{"compound": "NaAgSn2Cl6", "space_group": "R3, #146", "method": "r2SCAN+rVV10", "band centre from the valence band top (filled shells, Cl 3p) [eV]": -2.50}
{"compound": "YCoZnGe2", "space_group": "Pmma, #51", "method": "r²SCAN", "nearest neighbours (Co–Ge) [Å]": 2.44, "nearest neighbours (Co–Zn) [Å]": 2.49, "nearest neighbours (Y–Zn) [Å]": 2.86}